Computed values

At the TASK level, an O vacancy with added H near the interface of SiO2 on the polar faces of 4H-SiC (depth 3.1 Å from interface 1 into amorphous SiO2, 4H-SiC Si face (0001)) (remark: one site in one model; one charge is only metastable; the passivant doesn't stay bonded at the defect; the same calculation in HSE06 missed its lab check) shows a position of the +3/+1 charge transition level relative to the valence-band maximum of 4H-SiC of -0.86 eV and a position of the +2/+1 charge transition level relative to the valence-band maximum of 4H-SiC of -1.96 eV.